Calculated properties

r2SCAN with HSE06 band edges predicts that the GdSi/Si (100) metal-semiconductor junction, with Cl segregation (remark: this method failed its lab check; 4f levels left out) has an electron barrier of 0.38 eV and a hole barrier of 0.73 eV.